Computed values

hafnium titanate (0 1 0) in P2₁/m (film thickness 5.5 Å) was studied in HSEsol (remark: doubtful: the cell's symmetry or starting geometry may have kept it from a lower structure), where its calculated E_gap equals 5.24 eV. In the lab, HfTiO4 (orthorhombic, Pbcn) shows an optical gap of 3.42 eV (film, annealed, indirect allowed transition, XPS Hf:Ti 0.38:0.62, optical absorption).
Within DFT (PBEsol), L12 AgAu3 in Pm-3m is found to have a calculated E_gap of 0.00 eV.